Simulation summary

We ran r²SCAN on a (101̄0)-oriented surface of hexagonal Mg₃CuAl₃Ge₂ (P6̄2m, No. 189) (thickness t = 5.8 Å) and found that its theoretical E_gap is 0.0 eV.
We ran r²SCAN on substitutional Ge on the Si site (GeSi) in monoclinic copper zinc silicon sulfide (Pc, No. 7) (1 of 4 replaced) and found that its cell length a is 6.126 Å, its cell length b is 6.389 Å, its c is 9.601 Å, its doped-site bond distance d_avg, averaged over the 4 nearest neighbours is 2.242 Å and its ΔV_atom/V_atom is 0.864 %.
We ran HSE12 on substitutional Zn on the Ga site (ZnGa) in cubic Zr₆AuGa (Pm3̄, No. 200) (1 of 4 replaced) and found that its density of states within about 0.4 eV of the Fermi energy is 0.592 states/eV per atom.
We ran OFR2 on Al substituting for Ge (site 2 of 2) in Ge2ZrTiO6 (R3m) (1 in 6) and found that its total spin moment m_s of the cell is 1 μB and its largest single-site spin moment (m_max) is 0.231 μB.
When substitutional Nb on the Ti site (NbTi) (10-fold site) in rhombohedral Ti₂PtNiSi₂ (R3m, No. 160) (1 of 8 replaced) is calculated with SG4 (remark: doubtful: it includes the strain energy of another functional's geometry), the substitution energy is 1.2 eV.
We ran r²SCAN on a neutral vacant C site (VC) (site 3 of 3) in orthorhombic SnSi₅C₃Ge₃ (Pmm2, No. 25) (48-atom simulation cell) and found that its density of states within about 0.4 eV of the Fermi energy is 0.141 states/eV per atom.
When a (101)-oriented surface of tetragonal Co₃Ni₂Al₅ (P4/mmm, No. 123) (thickness t = 11.1 Å) is calculated with r²SCAN, the net spin moment is 0.2 Bohr magnetons per atom.
When a (110)-oriented surface of tetragonal VMoRu (P4/nmm, No. 129) (thickness t = 8.5 Å) is calculated with SOGGA, the vacuum work function is 4.7 eV.